DFT results

## VWZr2C4, (11-20)-oriented slab, about 8 Å thick, with Ta for the outermost Zr
hybrid DFT (HSE06) results
remark: doubtful: the cells may differ in a second way, such as a distortion that only some of them made, so their differences needn't come from the stated change
density of states within about 0.2 eV of the Fermi level: 0.214 states/eV per atom

## HfTiCoIn (space group P4mm), (110) surface, 8.4 Å film
vdW-DF2 results
density of states within about 0.2 eV of the Fermi level: 0.986 states/eV per atom
largest spin moment on one atom: 0.000 μB

## Sc5SnBi4 (space group I4/m), (110) surface, 19.8 Å film
hybrid DFT (HSE06) results
density of states within about 0.2 eV of the Fermi level: 0.276 states/eV per atom

## GaPd2Y2 (space group #127)
DFT (r2SCAN) results
remark: doubtful
density of states within about 0.2 eV of the Fermi level: 0.456 states/eV per atom

## ZnZr2Mg2, (001)-oriented slab, about 10 Å thick (on the ordered crystal's own axes), with Cd for the outermost Mg
DFT (LDA) results
density of states within about 0.2 eV of the Fermi level: 0.665 states/eV per atom

## AlAgY (10-10) surface (space group #189), 18.6 Å film
DFT-PBEsol results
density of states within about 0.2 eV of the Fermi level: 0.702 states/eV per atom

## InCuCa (10-10) surface (space group #189), 19.1 Å film
DFT-PBEsol results
remark: doubtful
density of states within about 0.2 eV of the Fermi level: 0.547 states/eV per atom

## half-Heusler PdMgSb (1 1 0) surface, 6.6 Å film
vdW-DF2 results
density of states within about 0.2 eV of the Fermi level: 0.611 states/eV per atom